According to r²SCAN-D4//ωB97X-D3(BJ), the gas-phase dissociative ionization e⁻ + BMe3(PH3) → BMe2(PH3)⁺ + CH3 + 2 e⁻ (remark: not checked against measurements) has a 0 K thermochemical threshold energy of 8.86 eV. At the ωB97M-V/SMD//B3LYP-D4 level, the transition state in the aqueous cleavage of the Si-Si bond of SiH2(SiH3)-SiH3 (a cluster model of silicon) by water (helped by HF) (3 further explicit waters, etchant at 1 mol/L, direct path with no adduct; at this point: Si-O forms, Si-Si breaks and 4 H transfers) shows a WBI of the Si–Si bond to the leaving group of 0.13, an intrinsic atomic orbital partial charge on the central silicon atom of 0.78 e, a leaving-silicon IAO charge of -0.11 e and a WBI of the forming Si–O bond of 0.64. According to HISS, Hg substituting for Si (Hg_Si) in α-quartz silicon dioxide (space group P3_221) (total spin moment of 1 μB in the -1 charge state and 0 μB in the -2 charge state, with a metastable structure in the -2 charge state) (remark: this method missed its lab check) has a transition level ε(1-/2-) measured from the VBM of 4.46 eV and a transition level ε(1-/2-) measured down from the CBM of 4.52 eV. According to r²SCAN ΔSCF on HSE06 geometries, a Si atom (bonded to 4 N at 1.70 to 1.88 Å; 2.8 Å from the defect's centre; 2.2 Å into the amorphous Si3N4 from the interface at the metal face (0001) of Al0.25Ga0.75N) at an N dangling bond (backed by two Si) (charge 0; spin moment 1 μB; 3.3 Å into the amorphous Si3N4 from the interface at the metal face (0001) of Al0.25Ga0.75N) in a stack of Si3N4/Al0.25Ga0.75N structure with polar interfaces (remark: atoms' shifts narrowly missed their lab check; one small model of the interface; the mean of any spin-split line; the frozen core made Si's shifts 12% too large in test molecules) has a ΔBE(Si 2p) vs. the interior mean of defect-free amorphous Si3N4 of 0.15 eV. According to DD-PBE0, nitrogen incorporated in place of oxygen in the amorphous InGaZnO4 network (first shell of the O site before the defect is introduced: Ga at 2.02 Å, In at 2.11, 2.16 and 2.29 Å) (remark: a learned potential made the glass; not checked against measurements, and a related check on crystals missed; one site in one model) has a reaction energy E_r for occupying the vacant O site from ½N2 (charge state going from 0 to -1, electron chemical potential at the CBM, negative if downhill) of -0.18 eV and a reaction energy E_r for occupying the vacant O site from ½N2 (charge state going from +2 to -1, electron chemical potential at the CBM, negative if downhill) of -0.29 eV. According to hybrid DFT (HSE06), a N antisite on the Ga site (N_Ga) in wurtzite gallium(III) nitride (space group P6_3mc) (charge -1, spin 1/2, about Cs symmetry, nucleus: N with 3 Ga at 1.85 to 1.86 Å, 2.65 Å from the atom with the most spin) has a net p-electron spin within the atom's projector augmented-wave sphere of 0.036 electrons. At the DFT (r2SCAN) level, an In atom (bonded to 5 O; 3.11 Å from the defect) at interstitial H (charge +1; as a hydroxyl; nearest metals Zn at 2.4 Å, In at 2.6 Å, Ga at 2.7 Å, In at 3.1 Å and In at 3.1 Å) in amorphous In-Ga-Zn-O (In:Ga:Zn = 3:1:1) (remark: not checked against measurements; a learned potential made the glass; without the cell's charged background, about 0.2 eV higher per unit of positive charge; with the core hole its sign may differ) shows an initial-state In 1s core-level binding energy shift relative to the In average in the defect-free film of 0.16 eV and an In 1s BE shift (initial state only, same atom, defective minus pristine) of 0.13 eV. At the RPBE//rev-vdW-DF2 level, atomic F adsorbed on Rh(111) (remark: the same calculation in rev-vdW-DF2 missed its lab check) shows an E_ad (negative = bound) of -3.23 eV and a formation energy relative to HF(g) and H2(g) of 0.46 eV. According to r²SCAN+rVV10//rev-vdW-DF2, the reaction MoO2Br2(g) + 3 SiH4(g) → Mo(s) + SiBr2(g) + 2 SiO(g) + 6 H2(g) (remark: this method missed its lab check, putting depositions too far uphill) has a ZPE-uncorrected reaction energy (electronic energies only) of 4.03 eV, a Δ_rG at 200 °C, p_i = 1 bar for every gas of 0.76 eV, a Δ_rG at 300 °C, p_i = 1 bar for every gas of 0.14 eV and a Δ_rG at 400 °C, p_i = 1 bar for every gas of -0.49 eV. According to r²SCAN+rVV10, scandium-doped tetragonal HfO2 (space group P42/nmc) with Sc on 6.25% of its cation sites and compensating vacancies on 1.56% of its O sites (in-plane lattice fixed to the polar phase's (111) plane at +2% biaxial strain, most stable orientation of this phase, one Hf30Sc2O63 special quasirandom structure) (remark: the tetragonal cell is distorted, and is tetragonal only on average) has a Sc effective coordination number of 5.6, an average bond length of Sc of 2.124 Å, a Hf effective coordination number of 6.6, an average bond length of Hf of 2.130 Å, an O effective coordination number of 3.4 and an average bond length of O of 2.131 Å. At the DFT (r2SCAN) level, an O atom (bonded to 2 In, 1 Ga and 1 Zn; 3.56 Å from the defect) at interstitial H (charge +1; as a hydroxyl; nearest metals Zn at 2.6 Å, Ga at 2.7 Å, Zn at 2.8 Å, Zn at 2.8 Å and In at 2.9 Å) in amorphous In-Ga-Zn-O (In:Ga:Zn = 5:1:6) (remark: not checked against measurements; a learned potential made the glass; without the cell's charged background, about 0.2 eV higher per unit of positive charge; with the core hole its sign may differ) shows an initial-state O 1s core-level binding energy shift relative to the O average in the defect-free film of 0.72 eV and an O 1s BE shift (initial state only, same atom, defective minus pristine) of 0.36 eV. At the r²SCAN+rVV10 level, a 3-layer stack of GaSe in AbbA BccB CbbC stacking (atomic planes listed from the bottom, A/B/C for anions and a/b/c for cations) (remark: not checked against measurements) shows an interlayer binding energy per interface of 14.97 meV/Å^2, a dipole potential step (upper vacuum relative to lower vacuum) of -18.6 mV and an out-of-plane polarization P_2D (positive upward) of -0.165 pC/m.